DFT results

crystal, space group, case, method, result
CdHg2Zn2Se5, R3m, -, DFT (PBEsol), lowest ω_opt(Γ) (< 0 if imaginary) 19.47 1/cm
Rb3YBr6, R-3, on the lattice of Rb3ScBr6, mTASK, computed min. direct gap 6.701 eV